Calculated properties

Formula & Symmetry & Theory & Shear modulus μ [GPa] & Elastic modulus [GPa] \\
\hline
Lu$_4$Sn$_3$O$_{12}$ (lutetium tin oxide) & No. 2 & r2SCAN & 85 & 220 \\
Li$_2$HgCl$_4$ (lithium mercury chloride) & No. 74 & r2SCAN+rVV10 & 10 & 28 \\